DFT results

The band of the Si-O stretch of OH bonded to Si (mixed with the bend of OH bonded to Si; motion of the slab's own bonds; 5 modes per cell) at the reacting site before the step O-SiMe3* + AlMe3 → O-AlMe2* + SiMe4 (earlier: SiMe3(NMe2) binds at O-H and loses NMe2 as HNMe2) on α-cristobalite SiO2(101) with 4.9 single silanols per nm² (1.6 nm² cell) was studied in PBEsol (remark: not checked against measurements; rough, from few k-points), where its IR band intensity per simulation cell (sum over both field directions parallel to the surface) equals 490 km/mol.